r2SCAN ΔSCF on r2SCAN+rVV10 geometries predicts that a C atom (bonded to H, 2 C and Hf) of intact adsorbed HfCp(NMe2)3 on bare (010) β-Ga2O3 (θ = 0.73 nm⁻²) (remark: its lab check passed, but had no case like this; the surface is metastable, as it has a lower form; partly dissociated, with a bond stretched by over 18%; a bond of the surface opens) has a BE(C 1s) relative to E_vac of the surface prior to adsorption (single-line experimental calibration) of 289.37 eV.
HSE06-D3(BJ)//r2SCAN+rVV10 gives the reaction H* + H* → H2(g) (recombinative desorption) at the two atoms of one dimer (C-H and C-H) on H-passivated diamond(001) (2×1) (in-plane supercell area 1.01 nm²) (remark: r2SCAN+rVV10 missed its lab check on barriers; a spin crossing wasn't calculated; its electronic state is in doubt; the saddle may be that of another motion) an Ea, largest rise from a local minimum to a saddle point of 4.70 eV and a reverse barrier (largest rise from a minimum to a saddle) of 0.80 eV.
r2SCAN-D4//ωB97X-D3(BJ) predicts that the gas-phase DEA reaction SbH2(NiPr2) + e⁻ → SbH(NiPr2) + H⁻ (remark: not checked against measurements) has a reaction threshold energy from thermochemistry at 0 K of 1.80 eV.
LAK on r2SCAN geometries predicts that cubic SrTiO3 (Pm-3m) doped with Hf on 3.7% of the Ti sites (6.2×10²⁰ cm⁻³) (periodic charge-neutral doping, pristine r2SCAN lattice constants, SOC not included) (remark: not checked against measurements; forms that distort the whole host were lower) has a no. of free carriers per dopant (host conduction or valence band) of 0.00.